r²SCAN predicts that orthorhombic Y2FeRh2Ir2B4 in Fmmm, No. 69 has an absorptive part of the interband relative permittivity at 0.5 eV of 17, an absorptive part of the interband relative permittivity at 0.75 eV of 16, an absorptive part of the interband relative permittivity at 1 eV of 32, an absorptive part of the interband relative permittivity at 1.25 eV of 30, an absorptive part of the interband relative permittivity at 1.5 eV of 27 and an absorptive part of the interband relative permittivity at 2 eV of 23.
r²SCAN predicts that AgGaO(SO4) in C2/c has an E_hull of 73 meV per atom, a cohesion energy of 4.22 eV atom⁻¹ and a ρ of 5.16 g/cm3.
r²SCAN predicts that orthorhombic barium indate has an energy separation ΔE to the next valence band of 0.50 eV.
r²SCAN gives orthorhombic Gd2TiO5 a pressure coefficient of the band gap dE_g/dP of 6.2 meV/GPa, a calculated band-gap deformation potential dE_g/d ln V of -0.87 eV, a calculated aV (lowest direct gap) of -0.92 eV, a d(log moment)/d(log volume) of 0.02 and a hydrostatic bulk modulus of 141 GPa.
r²SCAN predicts that tetragonal Ti2AgSn in P4/mmm, No. 123 has a CIE 1976 lightness of 76, an a* value of 0.00, a CIELAB yellow-blue coordinate b* of 2 and a C* (CIELAB color) of 2.
r²SCAN predicts that monoclinic CsHS2O6F2 in C2/c, No. 15 has an electron density-of-states effective mass of 0.57 mₑ, an electron effective density of states (Nc) at 300 K of 1.1e+19 per cm³, an energy separation to the next conduction band of 1.40 eV, a mh of 18 mₑ, a mh* (DOS) of 15 mₑ and a Nv at 300 K of 1.5e+21 per cm³.
r²SCAN predicts that hexagonal Ba4SrIn5Sn in P-6m2, No. 187 has a number of 5s electrons per tin atom in filled states of 1.7, an occupied Sn 5s band center relative to the Fermi level of -6.34 eV, a number of 5p electrons per tin atom in filled states of 4.2 and an occupied Sn 5p band center relative to the Fermi level of -0.93 eV.
r²SCAN gives tetragonal HfRh2Au in P4/mmm, No. 123 a bare intraband plasma frequency ħω_p of 4.25 eV, a smallest principal value of unscreened ħω_p of 3.93 eV, a position of the lowest plasmon resonance of 13.15 eV, a percentage of solar radiation absorbed by an opaque slab of 46 %, a luminous transmittance of a 10 nm thick film of 13 % and a bandwidth of hyperbolic dispersion of 0.00 eV.
r2SCAN+rVV10 gives triclinic K2NaH2IO6·4H2O in P-1, No. 2 a B/G of 2.80, a longitudinal elastic wave velocity (vl) of 4.29 km/s, a shear sound velocity of 2.11 km/s, an average speed of sound of 2.37 km/s, a Debye characteristic temperature of 328 K and a κ_min of 1.0 W/mK.
r²SCAN gives VW in P21/m an absorptive part of the interband relative permittivity at 0.5 eV of 51, an absorptive part of the interband relative permittivity at 0.75 eV of 39, an absorptive part of the interband relative permittivity at 1 eV of 30, an absorptive part of the interband relative permittivity at 1.25 eV of 28, an absorptive part of the interband relative permittivity at 1.5 eV of 28 and an absorptive part of the interband relative permittivity at 2 eV of 23.
r²SCAN predicts that orthorhombic ordered YIn1.5Al1.5 in Pmmm, No. 47 has a NN In–Al separation of 3.05 Å and a NN Y–Al separation of 3.09 Å.
r²SCAN predicts that Li2RuTeO6 in Pnn2 has a formation energy from the elements of -1.51 eV atom⁻¹.
r²SCAN gives orthorhombic Sr2IrAuAl4 in Amm2, No. 38 a formation energy from the elements of -0.66 eV atom⁻¹.
r2SCAN+U predicts that orthorhombic Cs2TlUCl6 in Pmmn, No. 59 has a magnetisation μ0M of 0.088 T.
r²SCAN gives Pt2ZrIn in Pmmn an average Pt Bader charge of -1.18 e, an average Zr Bader charge of 1.80 e and an average In Bader charge of 0.57 e.
r2SCAN+U predicts that Sr2CoFeO6 in Cmmm has a bandwidth of hyperbolic dispersion of 0.00 eV and a ⟨ε2^inter⟩ (800–2500 nm) of 9.0.